{"formula": "ordered CdSe₀.₂₅Te₀.₇₅", "sg": "#166", "xc": "PET-OMAD-S (machine-learned potential)", "formation energy [eV per atom]": -0.30}
{"formula": "3C-SiC", "sg": "F-43m", "case": "-1% uniaxial strain along [001]", "xc": "Tersoff (force field)", "lowest optical phonon at the zone centre (negative if imaginary) [cm⁻¹]": 989.4}
{"formula": "NaLiTaNbO₆", "sg": "#146", "xc": "MACE-MPA-0+D3(BJ) (machine-learned potential)", "bulk modulus [GPa]": 116}
{"formula": "RuNiAl₂", "sg": "#123", "xc": "DFT (PBE)", "density of states within about 0.2 eV of the Fermi level [states/eV per atom]": 0.351, "mean Fermi velocity [10⁵ m/s]": 5.300, "shear modulus (Hill average) [GPa]": 100.9, "Young's modulus (Hill average) [GPa]": 254.3, "elastic constant C11 [GPa]": 283.2, "elastic constant C12 [GPa]": 128.9}
{"formula": "NbTiCoSi2", "sg": "I-4m2", "xc": "DFT (PBE)", "magnetic moment [μB per atom]": 0.27}
{"formula": "Ge2SiN4", "sg": "Cc", "case": "-1.2% biaxial strain in the (001) plane", "xc": "DFT (PBEsol)", "volume [Å³ per atom]": 10.5}
{"formula": "ordered AlP₀.₅Sb₀.₅", "sg": "#160", "case": "+0.5% (0001) biaxial strain", "xc": "MACE-MPA-0 (machine-learned potential)", "lowest optical phonon at the zone centre (negative if imaginary) [cm⁻¹]": 75.14}
{"formula": "ZrS₂ (zirconium disulfide)", "sg": "#225", "xc": "GFN1-xTB (tight binding)", "energy relative to the P21/c structure [meV/atom]": 81.37}
{"formula": "VTa₂NbS₈", "sg": "#47", "xc": "PBE+U", "magnetic moment [μB per atom]": 0.16}
{"formula": "Hf2ZrC3", "sg": "I4/mmm", "case": "on the lattice of Hf2TiC3", "xc": "DFT (PBEsol)", "density of states within about 0.2 eV of the Fermi level [states/eV per atom]": 0.134}
{"formula": "PbZnF₄", "sg": "#65", "xc": "DFT-LDA", "volume [Å³ per atom]": 14.9}
{"formula": "8H-zinc sulfide", "sg": "#186", "case": "+1.5% uniaxial strain parallel to [0001]", "xc": "Stillinger-Weber (force field)", "energy relative to the unstrained cell [meV/atom]": 0.889, "uniaxial stress, positive in tension [GPa]": 0.942}